{"compound": "CaVPt2Sn", "space_group": "I-4m2", "method": "PET-OMat-S (machine-learned potential)", "polycrystalline shear modulus in the Voigt-Reuss-Hill approximation [GPa]": 22.81, "E_Hill [GPa]": 63.33, "elastic modulus C11 [GPa]": 110.0, "elastic modulus C12 [GPa]": 74.60, "elastic modulus C13 [GPa]": 89.99, "elastic modulus C33 [GPa]": 143.4}
{"compound": "trigonal Al6P4AsSb", "space_group": "P3m1, No. 156", "method": "PET-OMAD-S (machine-learned potential)", "remark": "without LO-TO splitting", "highest phonon wavenumber at q = 0 (without LO–TO splitting) [1/cm]": 447}